DFT-PBEsol predicts that one Cu adatom on Cu(100) with substitutional Ru at x = 0.25 in the first atomic layer (remark: not checked against measurements; the added element's arrangement is assumed) has a minimum activation energy for surface diffusion by hopping of 0.625 eV and an E$_a$ (exchange mechanism, adatom with surface atom) of 0.812 eV.
DFT-PBEsol predicts that a single Mo adatom on Cr-substituted Ru(0001) (Cr in 1/4 of the top layer) (remark: not checked against measurements; the added element's arrangement is assumed) has a minimum activation energy for surface diffusion by hopping of 0.705 eV.